Simulation summary

SrZn3Ga9 (P-1, No. 2), neutral gallium vacancy (VGa) (next to 8 Ga, 2 Sr and 2 Zn), 26-atom simulation cell by WC → density of electronic states g(E) within roughly 0.4 eV on either side of the Fermi level 0.354 states/eV per atom
YB6 (yttrium hexaboride) (Pm-3m, No. 221), magnesium substitutional on yttrium (MgY), substitution level 1/8 by DFT (LDA) → density of electronic states g(E) within roughly 0.4 eV on either side of the Fermi level 0.123 states/eV per atom
In6P2As3Sb (P3m1, No. 156) by hybrid DFT (HSE06) → density of electronic states g(E) within roughly 0.4 eV on either side of the Fermi level 0.389 states/eV per atom
Fe6Al2B (P-62m, No. 189), neutral iron vacancy (VFe) (14-fold site), 27-atom simulation cell by DFT (PBEsol) → density of electronic states g(E) within roughly 0.4 eV on either side of the Fermi level 0.750 states/eV per atom, spin polarization near EF -30.38 %, net spin magnetisation per cell 34.15 μB, highest spin magnetic moment among all atomic sites 2.248 μB
LaY2InO (P4/mmm, No. 123), neutral interstitial boron (B(i)), 30-atom simulation cell by DFT (r2SCAN) → density of electronic states g(E) within roughly 0.4 eV on either side of the Fermi level 0.582 states/eV per atom
ordered Hf2BiSb0.5P0.5 (P-3m1, No. 164), arsenic substitutional on antimony (AsSb), substitution level 1/4 by SOGGA → density of electronic states g(E) within roughly 0.4 eV on either side of the Fermi level 0.317 states/eV per atom
Hf2Zr2Zn2In5 (Pm, No. 6) by hybrid DFT (HSE06) → density of electronic states g(E) within roughly 0.4 eV on either side of the Fermi level 0.294 states/eV per atom, mixing enthalpy with respect to P2/m Zr4Zn2In5 and P2/m Hf4Zn2In5 -0.259 meV per atom
Ca4Cu3Zn (Pmm2, No. 25), neutral interstitial carbon (C(i)), 32-atom simulation cell by MS0 → density of electronic states g(E) within roughly 0.4 eV on either side of the Fermi level 0.540 states/eV per atom
Ru5Rh3Co4 (P3m1, No. 156) by DFT (r2SCAN) → density of electronic states g(E) within roughly 0.4 eV on either side of the Fermi level 0.980 states/eV per atom, spin polarization near EF -15.83 %, highest spin magnetic moment among all atomic sites 2.054 μB
HfNb2Mo3N6 (P312, No. 149), tantalum substitutional on niobium (TaNb) (site 2 of 2), substitution level 1/6 by WC → density of electronic states g(E) within roughly 0.4 eV on either side of the Fermi level 0.377 states/eV per atom
Cu5AlP (P4/mmm), neutral Al vacancy, 28-atom cell by OFR2 → density of electronic states g(E) within roughly 0.4 eV on either side of the Fermi level 0.317 states/eV per atom
Pt3In2 (P63/mmc), Be substituting for Pt, 1 in 24 by r²SCAN+rVV10 → density of electronic states g(E) within roughly 0.4 eV on either side of the Fermi level 0.231 states/eV per atom
Sc6Ag5Sn (Immm) by rev-vdW-DF2 → density of electronic states g(E) within roughly 0.4 eV on either side of the Fermi level 1.037 states/eV per atom
Hf6CuZn5 (C2/m, No. 12), gold substitutional on zinc (AuZn) (site 1 of 3), substitution level 1/10 by DFT (r2SCAN) → density of electronic states g(E) within roughly 0.4 eV on either side of the Fermi level 0.613 states/eV per atom
VCr2Mn3 (P4/mmm, No. 123) by r²SCAN+rVV10 → density of electronic states g(E) within roughly 0.4 eV on either side of the Fermi level 1.189 states/eV per atom
NbGe2 (P3212) by DFT (LDA) → density of electronic states g(E) within roughly 0.4 eV on either side of the Fermi level 0.353 states/eV per atom